Simulation summary

We ran r2SCAN on Mn3RuN (space group Pmmm) and found that its largest spin moment within a sphere is 3.06 μB.

When Ba2V2OSe2F2 (space group I4/mmm) is calculated with r2SCAN, the largest spin moment within a sphere is 2.03 μB, the mean spin splitting in the top 1 eV of filled states is 0.378 eV, the mean spin splitting in the bottom 1 eV of empty states is 0.16 eV and the best other order less best altermagnet is 0.0 meV per magnetic atom.

We ran r2SCAN+rVV10 on Ce2SiI2 (space group P-3m1) and found that its largest spin moment within a sphere is 0.98 μB.

We ran r2SCAN+U on MgTi3O6 (space group R-3) and found that its largest spin moment within a sphere is 0.45 μB.

When Zr3Ti2Co3 (space group Cmcm) is calculated with r2SCAN, the largest spin moment within a sphere is 1.02 μB.

We ran r2SCAN+U on CuMo2O7 (space group P2/c) and found that its largest spin moment within a sphere is 0.76 μB and its best other order less best altermagnet is -0.3 meV per magnetic atom.

When Co3Zn5 (space group Fmmm) is calculated with r2SCAN, the largest spin moment within a sphere is 1.68 μB.

When CoPd3As2 (space group Ibam) is calculated with r2SCAN, the largest spin moment within a sphere is 0.33 μB.